compound  case  method  remark  result
bare tungsten(110)  reaction C3H7O* + H2 → iPrOH + H* at a full inhibitor layer of isopropanol (bound by iPrOH → C3H7O* + ½ H2; 4.0 per nm²), 1.48 nm² periodic slab model  optB88-vdW//r2SCAN+rVV10  r2SCAN+rVV10 missed its lab check on layers' densities and losses  reaction energy with the products still adsorbed, referenced to the separated reactants 0.34 eV; energy of the separated products relative to the separated reactants 0.89 eV; energy of desorption of the volatile product 0.55 eV
a-Al2O3 slab with 7.2 surface OH per nm²  bis(acetylacetonato)dioxomolybdenum adsorbed on a full inhibitor layer of (dimethylamino)trimethylsilane (bound by SiMe3(NMe2) + H* → SiC3H9* + C2H7N; 2.7 per nm²), 1.11 nm² supercell, gas pressure 10 Pa  transition-state theory on rev-vdW-DF2//r2SCAN+rVV10  not checked against measurements; one patch of a glass that a learned potential made; the slab has a lower form; with estimated vibrations  log10 of the fractional coverage of physisorbed or chemisorbed intact molecules in equilibrium with the gas at 250 °C, not counting reactions -8.3